DFT results

Q: What does scalar-relativistic r2SCAN give for a two-atom system of uncharged Y and Au in free space (lowest electronic state found, positive when Au carries the partial positive charge)?
A: The dipole moment function μ(R) at R = 0.8 Å is -5.67 D, the dipole moment function μ(R) at R = 0.9 Å is -5.58 D, the dipole moment function μ(R) at R = 1 Å is -5.89 D, the dipole moment function μ(R) at R = 1.1 Å is -6.31 D, the dipole moment function μ(R) at R = 1.2 Å is -6.70 D and the dipole moment function μ(R) at R = 1.3 Å is -7.00 D.

Q: What does ωB97M-V without VV10//ωB97X-D3(BJ) give for gaseous SiCl3(dmp) (name: trichloro(3-dimethylaminopropyl)silane)?
A: The dipole moment μ is 3.55 D.

Task: estimate the scalar-relativistic r2SCAN result for a two-atom system of uncharged Mo and Hg in free space (lowest electronic state found, positive when Hg carries the partial positive charge).
Answer: dipole moment function μ(R) at R = 1.5 Å -0.85 D, dipole moment function μ(R) at R = 1.6 Å -1.97 D, dipole moment function μ(R) at R = 1.8 Å -0.01 D, dipole moment function μ(R) at R = 2 Å -0.08 D, dipole moment function μ(R) at R = 2.2 Å -0.14 D and dipole moment function μ(R) at R = 2.4 Å -0.17 D

Task: estimate the scalar-relativistic r2SCAN result for a two-atom system of uncharged H and Bi in free space (lowest electronic state found, positive when Bi carries the partial positive charge).
Answer: dipole moment function μ(R) at R = 0.07 Å -0.13 D, dipole moment function μ(R) at R = 0.1 Å -0.12 D, dipole moment function μ(R) at R = 0.125 Å -0.11 D, dipole moment function μ(R) at R = 0.15 Å -0.12 D, dipole moment function μ(R) at R = 0.2 Å -0.16 D and dipole moment function μ(R) at R = 0.25 Å -0.23 D

Task: estimate the ωB97M-V without VV10//ωB97X-D3(BJ) result for gaseous Mo(acac)2 (name: bis(acetylacetonato)molybdenum).
Answer: dipole moment μ 0.00 D

Q: What does PBE0-D3(BJ) give for gaseous GaEtCl2?
A: The μ is 3.14 D, the E$_{HOMO}$ is -8.45 eV, the calculated ε$_{LUMO}$ − ε$_{HOMO}$ is 7.27 eV, the zero-point vibrational correction is 177.4 kJ mol⁻¹, the standard molar entropy at 298 K is 377 J/(mol K) and the harmonic wavenumber of the most intense infrared absorption is 427 1/cm.

Q: What does PBE0-D3(BJ) give for gaseous BMe2Cl?
A: The μ is 1.64 D, the E$_{HOMO}$ is -8.29 eV, the calculated ε$_{LUMO}$ − ε$_{HOMO}$ is 7.57 eV, the zero-point vibrational correction is 204.9 kJ mol⁻¹, the standard molar entropy at 298 K is 315 J/(mol K) and the harmonic wavenumber of the most intense infrared absorption is 1102 1/cm.

Task: estimate the PBE0-D3(BJ) result for gaseous SiI(NMe2)3.
Answer: μ 3.02 D, E$_{HOMO}$ -6.42 eV, calculated ε$_{LUMO}$ − ε$_{HOMO}$ 6.10 eV, zero-point vibrational correction 657.3 kJ mol⁻¹, standard molar entropy at 298 K 542 J/(mol K) and harmonic wavenumber of the most intense infrared absorption 1030 1/cm